DFT results

formula  space group  method  result
K$_2$Dy$_3$O(BO$_3$)$_3$  Cm, no. 8  GGA-PBEsol  highest longitudinal piezoelectric stress constant 1.86 C m⁻²; piezoelectric charge coefficient d$_{33}$ along the direction of its maximum 50.4 pC/N; piezoelectric voltage coefficient g$_{33}$ along the direction of its maximum 227.8 mV m/N; largest shear component of the piezoelectric tensor d$_{ij}$ 83.1 pC/N; hydrostatic piezoelectric strain constant 15.5 pC/N; maximum electromechanical coupling coefficient k_t² 21.5 %
Al2TeO6  P42/mnm  HSE  calculated electronic band gap 4.24 eV